Simulation summary

We ran DFT (r2SCAN) on a Ta(Mo)⁰ center in Ta₂MoN₃ [P6̄2m] (36-atom cell) and found that its average outward breathing displacement of the defect's nearest neighbours is 0.019 Å and its greatest distance moved by any host atom is 0.254 Å.
We ran DFT (r2SCAN) on a Bi(Sr)⁰ center (3-fold site) in Sr₈PtBi₅ [I4̄] (28-atom cell) and found that its average outward breathing displacement of the defect's nearest neighbours is -0.115 Å and its greatest distance moved by any host atom is 0.503 Å.
When a neutral Ga-on-As antisite in GaAl2AsSb2 [Cm] (36-atom cell) is calculated with DFT (r2SCAN), the average outward breathing displacement of the defect's nearest neighbours is 0.003 Å and the greatest distance moved by any host atom is 0.124 Å.
When a neutral Zn vacancy (site 2 of 2) in ZnMoO4 [C2/m] (24-atom cell) is calculated with hybrid DFT (HSE06), the average outward breathing displacement of the defect's nearest neighbours is 0.183 Å and the greatest distance moved by any host atom is 1.246 Å.
When a V(Hf)⁰ center (site 1 of 2) in ordered Hf₁.₅Ti₀.₅N [Amm2] (24-atom cell) is calculated with DFT (r2SCAN), the average outward breathing displacement of the defect's nearest neighbours is 0.040 Å and the greatest distance moved by any host atom is 0.139 Å.
We ran DFT (r2SCAN) on a V(Zr)⁰ center (site 1 of 2) in Zr₂WMoC₄ [P2/m] (32-atom cell) and found that its average outward breathing displacement of the defect's nearest neighbours is 0.023 Å and its greatest distance moved by any host atom is 0.173 Å.
We ran DFT (r2SCAN) on a neutral Se vacancy (site 1 of 4) in Cd3SSe2 [P3m1] (36-atom cell) and found that its average outward breathing displacement of the defect's nearest neighbours is -0.499 Å and its greatest distance moved by any host atom is 0.775 Å.
We ran DFT (r2SCAN) on a V(Ga)⁰ center (10-fold site) in BaCo₂Ga₉ [P6/mmm] (24-atom cell) and found that its average outward breathing displacement of the defect's nearest neighbours is -0.042 Å and its greatest distance moved by any host atom is 0.162 Å.